DFT results

PBE run on Pb3SSe2 in P-3m1, (11-20) surface, 8.7 Å film finished: mean distance to the nearest neighbour = 2.819 Å, distance between the film's outermost nuclei = 6.513 Å, shortest distance between two atoms = 2.752 Å
PBE run on Al5GaPSb3As2 in Pm, No. 6 finished: mean electron effective mass = 0.09 m_e
PBE run on (100) Co8Nb3 surface in C2/m, No. 12, 12.0 Å film finished: surface energy = 2.61 J/m2
PET-OMAD-S (machine-learned potential) run on In3Sb in Pmm2, No. 25 (remark: doubtful: it relaxed to a cell whose proportions differ from the given one's by over 8%) finished: formation energy = 0.03 eV/atom
PET-OMat-S (machine-learned potential) run on Cd12Se9Te2S in Cm, No. 8 finished: bulk modulus = 43 GPa
HSE06@PBE run on Bi4Sb2Te9 in C2/m, No. 12 finished: calculated band gap = 0.38 eV
PBEsol run on ordered Mg0.75Zn0.25F2 in Immm, No. 71 finished: formation energy = -3.23 eV/atom
WC run on In3PAs2 in P3m1, neutral P-on-As antisite (site 1 of 2), 24-atom cell, from the pure elements (remark: doubtful: it includes the strain energy of another functional's geometry) finished: formation energy = 0.09 eV